We ran DFT-r2SCAN on LuMg2O2P2Y in No. 10 and found that its average electron effective mass is 0.42 mₑ.
When Pb5Se4Te4Zn3 in No. 8 is calculated with DFT-r2SCAN, the theoretical density is 6.131 g cm⁻³, the average distance from each atom to its closest neighbor is 2.642 Å, the lattice constant a is 19.68 Å, the b lattice parameter is 8.532 Å, the lattice parameter c is 6.657 Å and the β angle of the conventional unit cell is 94.28 degrees.
We ran DFT-PBEsol on Hf2TaMn3 in R-3m and found that its transverse wave speed cT in a polycrystalline solid is 2.204 km/s and its Debye characteristic temperature from elastic data is 298.9 K.
When Al2SSe2 in No. 109 is calculated with DFT-PBEsol, the elastic modulus C13 is 9.38 GPa, the elastic modulus C33 is 44.69 GPa, the elastic modulus C44 is 17.51 GPa, the polycrystalline Poisson's ratio ν (Hill average) is 0.301, the polycrystalline P-wave velocity is 3.842 km/s and the transverse wave speed cT in a polycrystalline solid is 2.048 km/s.
We ran DFT-r2SCAN on intermetallic Ir2Pt2Ni3Al7 in No. 123 and found that its calculated band gap is 0.0 eV.
We ran DFT-PBEsol on potassium yttrium niobium oxide (KYNb2O6) in No. 121 and found that its calculated band gap is 0.0 eV.
In experiments on WO3 (P21/c), the refractive index is 2.3. We ran DFT-r2SCAN on WO3 in P6322 (remark: doubtful: two programs disagree under PBEsol) and found that its energy at which optical absorption first reaches 10 per micrometre is 2.297 eV, its reflectivity at 589 nm is 31.65 %, its refractive index at 589 nm is 3.565 and its k (193 nm) is 1.245.
We ran DFT-HSE06 on AsB2Sb in No. 156 and found that its theoretical density is 5.770 g cm⁻³ and its average distance from each atom to its closest neighbor is 2.119 Å.